Computed values

Crystal, Symmetry, Case, Theory, Remark, Result
4H-SiC, -, "P_C-Cl_C pair, 4H polytype, q = -1, S = 1/2, C(h)–C(k) pair, ≈C1 point group", r2SCAN on HSE06 geometries, probably depends on the cell's size, total spin population on the C atoms 0.28 electrons; total spin population on the Cl atoms 0.02 electrons; total spin population on the P atoms 0.00 electrons; total spin population on the Si atoms 0.70 electrons
β-Ga2O3, C2/m, "C on O's site next to Ge on Ga's site, charge 0, spin 1/2, on the Ga site with 4 O at a mean 1.84 Å and the O site with 3 Ga at a mean 1.87 Å, about C1 symmetry", r2SCAN on HSE06 geometries, -, total spin population on the C atoms 0.81 electrons; total spin population on the Ga atoms 0.00 electrons; total spin population on the Ge atoms 0.02 electrons; total spin population on the O atoms 0.17 electrons
diamond (C), -, "point defect Pt_C, charge q = -2, electron spin 1, symmetry ≈ C_3v", HSE06, the ground state is unsure, total spin population on the C atoms 1.36 electrons; total spin population on the Pt atoms 0.64 electrons